Calculated properties

InGaZnO4 (P2/m, No. 10), substitutional iridium on the gallium site, Ga and Zn ordered in rows, charge +3, spin 1/2, about Cs symmetry, nucleus: In with 6 O at 2.12 to 2.31 Å, 3.71 Å from the atom with the most spin, mean of 2 alike by HSE (remark: the isotropic part lacks core polarization) => isotropic part of the ¹¹⁵In hyperfine interaction -41.9 MHz, axial component of the ¹¹⁵In hyperfine tensor, (A∥ − a_iso)/2 2.34 MHz
cubic In2O3, hydrogen interstitial defect adjacent to a fluorine interstitial defect, charge +1, spin 1/2, about C1 symmetry, nucleus: In with 6 O at 2.08 to 2.27 Å, 2.27 Å from the atom with the most spin by r2SCAN on HSE06 geometries (remark: the defect's images may have set the spin's place; the isotropic part lacks core polarization) => isotropic part of the ¹¹⁵In hyperfine interaction -129 MHz, axial component of the ¹¹⁵In hyperfine tensor, (A∥ − a_iso)/2 -3.27 MHz